a 2-atom Mg cluster on Mo(110), lowest form found, unreacted with the surface by r²SCAN+rVV10 (remark: this method missed its lab check) -> Eb = [n E_adatom/slab − E_cluster/slab − (n − 1) E_slab]/n 0.04 eV, single-atom removal energy, referenced to an isolated adatom on the surface 0.08 eV, formation energy per atom with respect to bulk metal -0.54 eV, Eb = (E_slab + n E_atom − E_cluster/slab)/n 2.35 eV
an extra Ti atom in organosilicate glass (SiCOH) with one methyl group to each Si, charge +2, mean over cells' lowest sites by r²SCAN (remark: this method missed its lab check; the glass is a bond-switching model) -> separation of the titanium atom from its closest neighbor 2.18 Å
gaseous SiH2(NHtBu), name: (tert-butylamido)dihydridosilicon by binary-encounter-Bethe (BEB) theory on G0W0 levels//ωB97X-D3(BJ) (remark: not checked against measurements) -> total electron-impact ionization cross section at 50 eV 17.7 Å², total electron-impact ionization cross section at 70 eV 18.5 Å², total electron-impact ionization cross section at 100 eV 17.8 Å², total electron-impact ionization cross section at 200 eV 13.8 Å², total electron-impact ionization cross section at 500 eV 7.94 Å², total electron-impact ionization cross section at 1000 eV 4.78 Å²
nitrogen at the coincidence interface joining Ru(0001) to β-Si3N4(0001), one solute atom per 1.58 nm², matched at 25:3 surface cells, rotated by 30°, Si3N4 strained by 2.6% and 2.6% by r²SCAN (remark: not checked against measurements; an idealized interface, with no sites tried inside the Si3N4; the fracture surfaces are metastable; includes a transfer of charge that parted faces wouldn't have) -> E_seg,FS (interstitial site in bulk Ru, solute on the Si3N4 fracture surface, negative if favourable) -0.71 eV